r2SCAN+rVV10 run on a-HfO2 with a surface OH coverage of 6.7 per nm², reaction O-H* + HfCl4 → O-HfCl3* + HCl at a full inhibitor layer of HCOOH (bound by HCOOH + OH* → CHO2* + H2O; 6.7 per nm²), less one molecule per cell,, lateral cell area: 1.19 nm² (remark: not checked against measurements; one patch of a glass that a learned potential made; other bonds change too) finished: ΔE, separated reactants → separated products = -0.06 eV
r2SCAN+rVV10 run on 2×1-reconstructed Si0.5Ge0.5(100) surface, one H per dimer atom, etch step H2O2(g) → H2O (near the surface, with no covalent bond to it) + O (on its neighbour Si and a further Si), with the surface's Si-Si parted (the first reaction of H2O2 near the Ge-Si back bond of (*Si)2(*SiH)GeH), at a site where one Si atom starts bonded to Si at 2.35, Ge at 2.38, Ge at 2.40, Ge at 2.41 Å, 1.22 nm² cell (remark: one random arrangement of the alloy) finished: r‡(O-O), bond cleaved in the reaction = 1.70 angstrom, lower bound for the TS imaginary mode (magnitude) = 385 cm-1